GaN (wurtzite), Y content 8.33% of cation sites, (0001) thin film under 0% biaxial strain, one quasirandom Ga44Y4N48 supercell, monodomain state by LDA (remark: not checked against measurements) → elastic stiffness constant C11 324 GPa, elastic stiffness constant C12 139 GPa, elastic stiffness constant C13 113 GPa, elastic stiffness constant C33 334 GPa, elastic stiffness constant C44 85 GPa
aqueous cleavage of the B-N bond of B(OH)2-NHB(NH2)2 (a cluster model of boron nitride) by acid hydrolysis with H3O⁺, with 3 extra explicit water molecules and 1 M etchant, via an associative route by PBE0-D3(BJ)/SMD//B3LYP-D4 (remark: this method missed its lab check) → Gibbs free energy of association of the separated reactants into the reactant complex at 25 °C -12.5 kJ mol⁻¹, G_rel of the 1st TS (forming B–O bond, 25 °C, zero at separated reactants) 38.4 kJ mol⁻¹, ΔG of the first intermediate (adduct) vs. separated reactants at 25 °C 10.7 kJ mol⁻¹, ΔG‡(TS2, H transfer) measured from the separated reactants at 25 °C 15.1 kJ mol⁻¹, Gibbs energy ΔG of the 2nd intermediate (addition complex) relative to the infinitely separated reactants at 25 °C 12.5 kJ mol⁻¹, free energy of the product complex with respect to the isolated reactants at 25 °C -34.4 kJ mol⁻¹